Calculated properties

Calculations on Hf4TlSn2 (Cmmm) with PET-OMat-S (machine-learned potential) yield a bulk modulus B0 of 104 GPa. With GGA-PBE, we obtain for antifluorite Li2S (Fm-3m) a calculated direct band gap of 4.245 eV. Calculations on CrPtTe2 (P-3m1) with WC yield a D(E) averaged from about 0.2 eV below to about 0.2 eV above EF of 0.640 states/eV per atom, an average Fermi velocity of 4.911 10⁵ m/s, a spin polarization around the Fermi energy of 3.64 % and a maximum local spin moment of 3.415 μB. With GGA-PBEsol, we obtain for a neutral Hf vacancy in HfZrTi2N4 (Pmm2) (32-atom cell) an avg. 1NN radial relaxation around the defect (+ outward, − inward) of 0.080 angstrom and a largest displacement magnitude among host-lattice atoms of 0.090 angstrom. Calculations on NbO2 (C2/m) with r²SCAN yield an a-axis length of 13.20 angstrom, a b-axis length of 3.867 angstrom, a c of 6.838 angstrom, a mass per unit volume of 5.111 g/cc, a mean nearest-neighbour (NN) spacing of 1.928 angstrom and a β (conventional cell) of 111.5 deg. Measurements on NbO2 (I41/a) find a density of 5.9 g/cm³ (X-ray). Calculations on a (11-20) film of AgAl (about 9 Å thick, with Sn for the outermost Al) with PBE+D3(BJ) (remark: doubtful) yield a D(E) averaged from about 0.2 eV below to about 0.2 eV above EF of 0.406 states/eV per atom. With r²SCAN, we obtain for Si_Ge^{0} (site 1 of 2) in Ge2SnSiO8 (P1) (36-atom host supercell, chemical potentials taken from the elemental phases) a formation enthalpy of -3.7 eV. With GGA-PBEsol, we obtain for a (11-20) slab of lithium thioindate (LiInS2) (R3m) (t_film = 3.8 Å) a mean nearest-neighbour (NN) spacing of 2.442 angstrom, a height difference between the highest and lowest nuclei in the film of 2.413 angstrom and a shortest nearest-neighbor distance of 2.429 angstrom.